| compound | space group | method | remark | energy relative to the P213 structure [meV/atom] |
|---|---|---|---|---|
| TaGe | No. 216 | MACE-MPA-0 (machine-learned potential) | - | 1328 |
| PtTi | No. 123 | PET-OMAD-S (machine-learned potential) | - | -83.99 |
| NiGe | C2/m | PET-OMat-S (machine-learned potential) | - | -24.68 |
| PtSbSe | No. 156 | WC | doubtful: it includes the strain energy of another functional's geometry | 78.52 |